According to DD-PBE0 on HSE06 geometries, Ag on Al's site in α-Al2O3 (R-3c) (charge -1, spin 1/2, about C1 symmetry, nucleus: O with 3 Al at 1.80 to 1.92 Å and 1 Ag at 2.27 Å, 2.27 Å from the atom with the most spin) has an isotropic part of the ¹⁷O hyperfine tensor of -18.4 MHz, an axial component of the ¹⁷O hyperfine tensor, (A∥ − A_iso)/2 of -8.92 MHz, an electric quadrupole interaction constant eQV_zz/h of O-17 of 2.36 MHz and a spin-up minus spin-down electron count in the atom's Voronoi cell of 0.046 electrons.